La<sub>3</sub>BiO<sub>2</sub>S<sub>4</sub> (space group P2<sub>1</sub>/m), temperature: 300, carriers: electrons, doping: 19 | strained cells' stresses (r2SCAN+rVV10) | longitudinal modulus used as AMSET input: 76 GPa
AlSiTe (space group R-3m), temperature: 300, carriers: electrons, doping: 19 | strained cells' stresses (r2SCAN+D4) | longitudinal modulus used as AMSET input: 59 GPa
Cd<sub>3</sub>I<sub>5</sub> (space group C2/m), temperature: 300, carriers: holes, doping: 19 | strained cells' stresses (r2SCAN+rVV10) | longitudinal modulus used as AMSET input: 24 GPa
AlGeTe (space group R-3m), temperature: 300, carriers: holes, doping: 19 | strained cells' stresses (r2SCAN+D4) | longitudinal modulus used as AMSET input: 56 GPa